DFT results

[rev-vdW-DF2] hafnium titanium nitride (HfTi2N3) in #71: density of states within about 0.2 eV of the Fermi level = 0.415 states/eV per atom
[r2SCAN] body-centered cubic Ru: density of states within about 0.2 eV of the Fermi level = 1.805 states/eV per atom, mean Fermi velocity = 3.946 10⁵ m/s, energy relative to the hcp structure = 652.4 meV/atom
[PBEsol] Co5Ag2Cu in P3m1, -1.5% biaxial strain in the (0001) plane: volume = 12.0 Å³/atom
[PBE] HfZrCN in P4/mmm, at 3 GPa: volume = 12.2 Å³/atom
[PBEsol] AlTaO4 in P-4m2 (remark: doubtful): hole mass (harmonic mean over directions) = 0.987 m_e
[PBEsol] intermetallic MnAl4 in #229, keeping the MnGa4 lattice: magnetic moment = 0.00 μB/atom
[PBEsol] tantalum niobium carbide (Ta3Nb4C7) in #12: mean distance from the C site to its 6 nearest neighbours = 2.223 Å
[MACE-MPA-0 (machine-learned potential)] GeSi11 in #8: lowest optical phonon at the zone centre (negative if imaginary) = 104.4 cm⁻¹